Calculated properties

Li2AgPd (Fm-3m) by RPBE => heat of formation -0.36 eV atom⁻¹
cesium chromium fluoride Cs3CrF7 (P4/mbm, no. 127) by PBE+U => heat of formation -2.97 eV atom⁻¹
cadmium mercury zinc selenide CdHgZnSe3 (P3m1, no. 156) by PET-OMat-S (machine-learned potential) => heat of formation -0.48 eV atom⁻¹
Ni-Ga compound NiGa4 (I4/mmm, no. 139) by GGA-PBEsol => heat of formation -0.18 eV atom⁻¹
Ga4NPAs2 (R3m, no. 160) by GGA-PBEsol => heat of formation -0.18 eV atom⁻¹
MnCdAsCl (R3m, no. 160) by GGA-PBE (remark: not the ground state) => heat of formation -0.23 eV atom⁻¹
cubic perovskite NbCaO3 by GGA-PBE => heat of formation -2.73 eV atom⁻¹
Ni2Cu3Al3 (P-6m2) by GGA-PBE => heat of formation -0.28 eV atom⁻¹